Simulation summary

Compound, System, Theory, Remark, Mean initial-state chemical shift in O 1s binding energy with respect to the same sites in the defect-free host [eV]
low-density a-InGaZnO4 model with ρ = 5.53 g·cm⁻³, "10 O atoms (those within 4 Å of the defect) at an O vacancy holding one H (charge -1; as H on metal; the missing O was bonded to 1 In and 2 Ga; nearest metals Ga at 1.6 Å, In at 2.3 Å, Ga at 2.6 Å, Zn at 3.5 Å and Ga at 3.5 Å)", DFT (r2SCAN), "not checked against measurements; a learned potential made the glass; metals trap two of the electrons, and in HSE06 such forms are almost never as stable as charge +1; includes a lasting rearrangement of the glass; without the cell's charged background, about 0.2 eV higher per unit of positive charge", -0.03